Q: What does the study of a defect (r2SCAN, against HSE06's band edges) give for Ti_Cu in Cu2HgGeTeS3 [Cm]?
A: The defect's formation energy in mid-gap, under the growth that favours it is 1.76 eV.

Q: What does the study of a defect (r2SCAN, against HSE06's band edges) give for Na_i in Ga2Al4O9 [P-3c1]?
A: The defect's formation energy in mid-gap, under the growth that favours it is 3.48 eV and the interstitial's formation energy in mid-gap, from its element is 2.13 eV.

Task: estimate the the study of a defect (r2SCAN+rVV10, against HSE06's band edges) result for Cu_i in In4As3P [P-43m].
Answer: defect's formation energy in mid-gap, under the growth that favours it 0.89 eV and interstitial's formation energy in mid-gap, from its element 0.89 eV

Q: What does the study of a defect (r2SCAN, against HSE06's band edges) give for P_i in BaCaSi [Pnma]?
A: The defect's formation energy in mid-gap, under the growth that favours it is 2.09 eV and the interstitial's formation energy in mid-gap, from its element is -0.56 eV.

Q: What does the study of a defect (r2SCAN, against HSE06's band edges) give for S_i in Cu2CdSiSe4 [Pmn21]?
A: The defect's formation energy in mid-gap, under the growth that favours it is 2.53 eV and the interstitial's formation energy in mid-gap, from its element is 1.60 eV.

Task: estimate the the study of a defect (r2SCAN, against HSE06's band edges) result for Cu on Ag's site in Ag3NSeO3 [R3c].
Answer: defect's formation energy in mid-gap, under the growth that favours it 0.45 eV

Q: What does the study of a defect (r2SCAN, against HSE06's band edges) give for C on N's site in Ca2PN3 [Cmce]?
A: The defect's formation energy in mid-gap, under the growth that favours it is 1.51 eV.

Q: What does the study of a defect (r2SCAN, against HSE06's band edges) give for interstitial Fe in Al4GeO8 [C2/m]?
A: The defect's formation energy in mid-gap, under the growth that favours it is 1.74 eV and the interstitial's formation energy in mid-gap, from its element is 1.62 eV.

Q: What does the study of a defect (r2SCAN+rVV10, against HSE06's band edges) give for Mn_Si in Ag2SiSe3 [Cmc21]?
A: The defect's formation energy in mid-gap, under the growth that favours it is 0.45 eV.

Task: estimate the the study of a defect (r2SCAN, against HSE06's band edges) result for interstitial Ar in Zn4Se3S [R3m].
Answer: defect's formation energy in mid-gap, under the growth that favours it 3.88 eV and interstitial's formation energy in mid-gap, from its element 3.88 eV

Q: What does the study of a defect (r2SCAN+rVV10, against HSE06's band edges) give for In_i in Pb2SbI [R-3m]?
A: The defect's formation energy in mid-gap, under the growth that favours it is 1.83 eV and the interstitial's formation energy in mid-gap, from its element is 1.65 eV.

Q: What does the study of a defect (r2SCAN, against HSE06's band edges, with one trapped carrier's self-interaction removed) give for Li_Mg in Bi2Mg4O9 [P-3c1]?
A: The defect's formation energy in mid-gap, under the growth that favours it is 1.35 eV.